First-principles data

The Mg_Dy defect in monoclinic Dy2OS2 (space group P2_1/c) (Wyckoff 4e, fractional coordinates (0.08, 0.14, 0.32), defect formation energy minimized over allowed chemical potentials) was studied in r2SCAN with HSE06 band edges (remark: further charges may be stable), where its formation energy with Fermi level at valence band top (charge 0) equals 1.92 eV and its formation energy with Fermi level at valence band top (charge -1) equals 2.28 eV.